Simulation summary

cubic Y2O3 [Ia-3], B on O's site, with the pure elements as reservoirs; rev-vdW-DF2 with HSE06 band edges (remark: not checked against measurements); formation energy with Fermi level in mid gap: 6.17 eV; most stable charge with Fermi level in mid gap: 3 e
3R-MoS2 [R3m], Ge_S, Wyckoff 3a site with 3 Mo neighbours, mean distance 2.40 Å, chemical potentials set to the elemental phases; rev-vdW-DF2 with HSE06 band edges (remark: not checked against measurements); formation energy with Fermi level in mid gap: 2.65 eV; most stable charge with Fermi level in mid gap: -1 e
m-ZrO2, Pt_i, using elemental reference phases for the atomic chemical potentials; rev-vdW-DF2 with HSE06 band edges (remark: a lower state may be missing; not checked against measurements); formation energy with Fermi level in mid gap: 3.69 eV; most stable charge with Fermi level in mid gap: 2 e
bixbyite In2O3 [Ia-3], P_In, Wyckoff position 24d, 6 O neighbors, mean distance 2.19 Å, chemical potentials referenced to the elemental phases (Δμ_i = 0); rev-vdW-DF2 with HSE06 band edges (remark: not checked against measurements); formation energy with Fermi level in mid gap: -2.41 eV; most stable charge with Fermi level in mid gap: 2 e
N2 O1 Si2 [Cmc21], Cr_Si, using elemental reference phases for the atomic chemical potentials; r2SCAN with HSE06 band edges (remark: not checked against measurements); formation energy with Fermi level in mid gap: 3.06 eV; most stable charge with Fermi level in mid gap: 0.00 e
C1 N4 Si2 [Aea2], Zn_i, using elemental reference phases for the atomic chemical potentials; rev-vdW-DF2 with HSE06 band edges (remark: a lower state may be missing; not checked against measurements); formation energy with Fermi level in mid gap: 2.01 eV; most stable charge with Fermi level in mid gap: 0.00 e
2H-MoSe2, P_Mo, using elemental reference phases for the atomic chemical potentials; HSE (remark: a hybrid suits this metal reservoir poorly; not checked against measurements); formation energy with Fermi level in mid gap: 4.49 eV; most stable charge with Fermi level in mid gap: -1 e; formation energy with Fermi level at valence band top (charge +1): 4.73 eV; formation energy with Fermi level at valence band top (charge 0): 4.73 eV; formation energy with Fermi level at valence band top (charge -1): 5.19 eV
O6 Pb2 Ti1 Zr1 [R3m], Zn_i, using elemental reference phases for the atomic chemical potentials; r2SCAN with HSE06 band edges (remark: a lower state may be missing; not checked against measurements); formation energy with Fermi level in mid gap: 0.68 eV; most stable charge with Fermi level in mid gap: 2 e
In1 N1, Sb_In, using elemental reference phases for the atomic chemical potentials; r2SCAN with HSE06 band edges (remark: an unsure finite-size correction; not checked against measurements); formation energy with Fermi level in mid gap: -0.94 eV; most stable charge with Fermi level in mid gap: 2 e
3C-SiC [F-43m], Ni_Si, using elemental reference phases for the atomic chemical potentials; HSE (remark: a hybrid suits this metal reservoir poorly; not checked against measurements); formation energy with Fermi level in mid gap: 4.42 eV; most stable charge with Fermi level in mid gap: -1 e; formation energy with Fermi level at valence band top (charge +2): 3.98 eV; formation energy with Fermi level at valence band top (charge +1): 4.09 eV; formation energy with Fermi level at valence band top (charge 0): 4.59 eV; formation energy with Fermi level at valence band top (charge -1): 5.53 eV
O4 Sn1 Zn2 [P4122], Bi_Sn, using elemental reference phases for the atomic chemical potentials; rev-vdW-DF2 with HSE06 band edges (remark: not checked against measurements); formation energy with Fermi level in mid gap: 2.33 eV; most stable charge with Fermi level in mid gap: 1 e
Hf1 O4 Zr1 [P-1], Na_Zr, ordered alloy, chemical potentials referenced to the elemental phases; r2SCAN with HSE06 band edges (remark: an unsure finite-size correction; not checked against measurements); formation energy with Fermi level in mid gap: 7.72 eV; most stable charge with Fermi level in mid gap: -3 e
α-AlF3 [R-3c], Mg_i, using elemental reference phases for the atomic chemical potentials; rev-vdW-DF2 with HSE06 band edges (remark: a lower state may be missing; an unsure finite-size correction; not checked against measurements); formation energy with Fermi level in mid gap: -1.78 eV; most stable charge with Fermi level in mid gap: 2 e
orthorhombic Ta3N5, Mo_i, using elemental reference phases for the atomic chemical potentials; r2SCAN with HSE06 band edges (remark: a lower state may be missing; an unsure finite-size correction; not checked against measurements); formation energy with Fermi level in mid gap: -0.40 eV; most stable charge with Fermi level in mid gap: 4 e
Ga1 N1, H_i, using elemental reference phases for the atomic chemical potentials; rev-vdW-DF2 with HSE06 band edges (remark: not checked against measurements); formation energy with Fermi level in mid gap: 1.11 eV; most stable charge with Fermi level in mid gap: 1 e
3R-InSe, C_Se, Wyckoff 3a site with 3 In neighbours, mean distance 2.65 Å, chemical potentials set to the elemental phases; rev-vdW-DF2 with HSE06 band edges (remark: not checked against measurements); formation energy with Fermi level in mid gap: 4.78 eV; most stable charge with Fermi level in mid gap: -1 e
monoclinic HfO2 [P21/c], Fe_i, at the chemical-potential limit giving the lowest formation energy, Δμ(Fe) = 0 eV (elemental reference); r2SCAN with HSE06 band edges (remark: a lower state may be missing; not checked against measurements); formation energy with Fermi level in mid gap: 2.30 eV
In1 Sb1, Ti_In, using elemental reference phases for the atomic chemical potentials; rev-vdW-DF2 with HSE06 band edges (remark: an unsure finite-size correction; not checked against measurements); formation energy with Fermi level in mid gap: 0.56 eV; most stable charge with Fermi level in mid gap: 1 e
ferroelectric LiNbO3 [R3c], Cr on Li's site, with the pure elements as reservoirs; HSE (remark: a hybrid suits this metal reservoir poorly; not checked against measurements); formation energy with Fermi level in mid gap: -1.56 eV; most stable charge with Fermi level in mid gap: 2 e; formation energy with Fermi level at valence band top (charge +4): -9.30 eV; formation energy with Fermi level at valence band top (charge +3): -8.25 eV; formation energy with Fermi level at valence band top (charge +2): -6.79 eV; formation energy with Fermi level at valence band top (charge +1): -2.39 eV
wurtzite CdSe [P63mc], S on Se's site, with the pure elements as reservoirs; r2SCAN+rVV10 with HSE06 band edges (remark: not checked against measurements); formation energy with Fermi level in mid gap: -0.09 eV; most stable charge with Fermi level in mid gap: 0.00 e
2H-WSe2 [P63/mmc], Ta on W's site, with the pure elements as reservoirs; rev-vdW-DF2 with HSE06 band edges (remark: not checked against measurements); formation energy with Fermi level in mid gap: -1.17 eV; most stable charge with Fermi level in mid gap: -1 e
alpha-GeTe, Al_Ge, using elemental reference phases for the atomic chemical potentials; r2SCAN+rVV10 with HSE06 band edges (remark: not checked against measurements); formation energy with Fermi level in mid gap: -0.16 eV; most stable charge with Fermi level in mid gap: 0.00 e
Al7 N8 Sc1 [Cm], Fe_Al, ordered compound, not a random alloy, Wyckoff site 2a, 4 × N at d_avg = 1.91 Å, Δμ_i = 0 for every element i (relative to the pure element); r2SCAN with HSE06 band edges (remark: not checked against measurements); formation energy with Fermi level in mid gap: 3.34 eV; most stable charge with Fermi level in mid gap: 0.00 e
Ga1 Sb1, As_Sb, using elemental reference phases for the atomic chemical potentials; rev-vdW-DF2 with HSE06 band edges (remark: an unsure finite-size correction; not checked against measurements); formation energy with Fermi level in mid gap: -0.38 eV; most stable charge with Fermi level in mid gap: 0.00 e